Simulation summary

When a substitutional As impurity at the P site in NaHgPO<sub>4</sub> (Cmcm) (substitution level 1/4) is calculated with r2SCAN (remark: doubtful), the substitution energy is 4.0 eV.

We ran PBEsol on a neutral V-on-Pt antisite (site 2 of 3) in VPt5Ni6 (Immm) (36-atom cell, from the pure elements) and found that its defect formation energy is -1.2 eV.

We ran r2SCAN+D3(BJ) on a neutral S-on-Se antisite (site 2 of 6) in NbMo<sub>3</sub>S<sub>2</sub>Se<sub>6</sub> (Cm) (24-atom cell, μ<sub>i</sub> = μ<sub>i</sub>(pure element)) and found that its defect formation energy is -0.5 eV.

When ordered La<sub>2</sub>Cu<sub>3</sub>Zn<sub>0.5</sub>Cd<sub>0.5</sub>Sn<sub>4</sub> (I-42m) is calculated with PBEsol, the reflectance at 589 nm is 57.22 %, the refractive index at 589 nm is 3.236, the extinction coefficient at 589 nm is 3.509, the refractive index at 193 nm is 0.995 and the extinction coefficient at 193 nm is 2.314.

We ran BEEF-vdW on a substitutional N impurity at the C site (next to 2 Ti and 4 Zr) in zirconium titanium carbide (ZrTi<sub>2</sub>C<sub>3</sub>) (I4/mmm) (substitution level 1/15) (remark: doubtful: it includes the strain energy of another functional's geometry) and found that its substitution energy is -2.1 eV.

We ran r2SCAN+SOC on a substitutional Bi impurity at the Sb site in hafnium titanium antimonide (HfTiSb) (P4/nmm) (substitution level 1/8) and found that its density of states within about 0.4 eV of the Fermi level is 0.586 states/eV per atom.

We ran PBEsol on a neutral Ga-on-Co antisite in chromium cobalt gallium carbide (CrCo<sub>2</sub>GaC) (P4/mmm) (supercell of 30 atoms) and found that its mean outward shift of the defect site's first shell of neighbours is 0.061 Å and its largest shift of a host atom is 0.121 Å.

When a neutral Si vacancy (site 3 of 9) in SnGe4Si9 (R3m) (42-atom cell, from the pure elements) is calculated with PET-OMat-S (machine-learned potential), the defect formation energy is 3.5 eV.

When CaCu<sub>2</sub>Al intermetallic (P6<sub>3</sub>/mmc) is calculated with HISS (remark: doubtful), the density of states within about 0.4 eV of the Fermi level is 0.370 states/eV per atom.

We ran r2SCAN+SOC on BaMg<sub>2</sub>AgGa intermetallic (I4mm) and found that its density of states within about 0.4 eV of the Fermi level is 0.600 states/eV per atom.

When a substitutional Nb impurity at the Zr site in ZrTiZnGa intermetallic (I-4m2) (substitution level 1/8) is calculated with PBEsol, the substitution energy is 0.4 eV.

When the (101) surface of MoFe<sub>2</sub>Pt<sub>3</sub> intermetallic (P4/mmm) (film thickness 10.5 Å) is calculated with WC, the net moment is 1.2 μB per atom.

When a substitutional Cd impurity at the Al site (site 1 of 3) in Al<sub>3</sub>B<sub>3</sub>P<sub>4</sub>As<sub>2</sub> (Cm) (substitution level 1/6) is calculated with PET-OMat-S (machine-learned potential), the substitution energy is 1.4 eV.

When ordered Hf<sub>0.75</sub>Ti<sub>0.25</sub>S<sub>0.5</sub>Se<sub>1.5</sub> (C2) is calculated with LDA (remark: doubtful: the gap is so narrow that the bands may be crossed or inverted), the calculated band gap is 0.1 eV.

We ran RS-DDH on a neutral K vacancy in CsKS (P4/nmm) (24-atom cell) (remark: doubtful: the result may have an error that comes from the set-up or the analysis) and found that its calculated widest gap near the Fermi level is 3.324 eV.

When a (100) film of Fe2Pt2Ni5 (about 12 Å thick (on the ordered crystal's own axes), with Mn for the outermost Ni) is calculated with HSE06, the net moment is 2.0 μB per atom.

When Ba<sub>3</sub>Bi<sub>2</sub> intermetallic (P-3m1) is calculated with PBEsol, the mean distance to the nearest neighbour is 3.544 Å, the lattice constant a is 5.931 Å and the mean distance from Ba to its 11 nearest neighbours is 3.935 Å.

When the (11-20) surface of vanadium gallium oxide (VGaO<sub>2</sub>) (R-3m) (film thickness 6.9 Å) is calculated with HSE06, the calculated band gap is 0.0 eV.

We ran r2SCAN on a substitutional Cu impurity at the Fe site in Ta<sub>3</sub>W<sub>2</sub>Fe intermetallic (P4/mmm) (substitution level 1/4) and found that its lattice constant a is 3.203 Å, its lattice constant c is 9.433 Å, its mean distance from the doped site to its 8 nearest neighbours is 2.726 Å and its change in volume per atom is 0.315 %.

We ran BEEF-vdW on the (010) surface of SrZnSn<sub>2</sub> intermetallic (P2<sub>1</sub>/m) (film thickness 4.5 Å) and found that its work function is 4.2 eV.

When Y<sub>2</sub>Hf<sub>2</sub>Ir<sub>3</sub> intermetallic (R-3m) is calculated with PBEsol, the elastic constant C33 is 136.6 GPa, the elastic constant C44 is 70.94 GPa, the Poisson's ratio (Hill average) is 0.285, the longitudinal speed of sound in a polycrystal is 3.948 km/s, the transverse speed of sound in a polycrystal is 2.163 km/s and the elastic Debye temperature is 262.7 K.

When the (11-20) surface of BaAgZn<sub>2</sub> intermetallic (R-3m) (film thickness 4.5 Å) is calculated with PBEsol, the work function is 3.1 eV.

When a neutral Mg monovacancy in magnesium zirconium carbide (MgZr<sub>3</sub>C<sub>2</sub>) (P6<sub>3</sub>/mmc) (supercell of 36 atoms) is calculated with optPBE-vdW, the density of states within about 0.4 eV of the Fermi level is 0.555 states/eV per atom.

We ran DD-RSH-CAM on a substitutional Pb impurity at the Al site (site 6 of 6) in Al<sub>6</sub>P<sub>3</sub>As<sub>2</sub>Sb (Pm) (substitution level 1/12) (remark: doubtful: a missing or small moment may come from starting with too little spin, or none) and found that its calculated widest gap near the Fermi level is 0.249 eV, its calculated gap between filled and empty levels is 0.000 eV, its net spin moment of the cell is 0.000 μB and its largest spin moment on one atom is 0.000 μB.

When CaMgIn intermetallic (Pnma) is calculated with PBEsol, the volume is 27 Å³ per atom.

When ordered GaP<sub>0.2</sub>Sb<sub>0.8</sub> (Imm2) is calculated with HSE06, the lattice constant a is 4.245 Å, the lattice constant b is 21.23 Å, the lattice constant c is 5.984 Å, the density is 5.337 g/cm³, the mean distance to the nearest neighbour is 2.542 Å and the shortest distance between two atoms is 2.383 Å.

When Mo substituting for Cr in V4CrMn3 (P4/mmm) (1 in 4) is calculated with HISS (remark: doubtful: the average over energy may be far from the value at the Fermi level itself, and can even change the other way), the density of states within about 0.4 eV of the Fermi level is 0.324 states/eV per atom.

When ScOCl (Pmmn) is calculated with HSE06+D3, the volume is 19 Å³ per atom.

When Ru<sub>4</sub>Sb<sub>3</sub>AsS<sub>4</sub> (P1) is calculated with r2SCAN (remark: doubtful), the hole mass (harmonic mean over directions) is 0.696 m_e.

When lanthanum iron germanide (LaFeGe<sub>2</sub>) (P2<sub>1</sub>/m) is calculated with HISS, the density of states within about 0.4 eV of the Fermi level is 0.348 states/eV per atom.

We ran PBEsol+DMFT on a (100) film of cesium vanadium sulfide (CsVS<sub>3</sub>) (thickness: approx. 10 Å, indexing: ordered cell, substitution: Se for outermost S) and found that its largest lasting moment of a d shell in the paramagnet is 0.602 μB and its largest instantaneous moment of a d shell is 1.843 μB.

We ran PBEsol on Y<sub>2</sub>LuNi<sub>3</sub>In<sub>3</sub> intermetallic (Amm2) and found that its energy of formation is -0.5 eV per atom.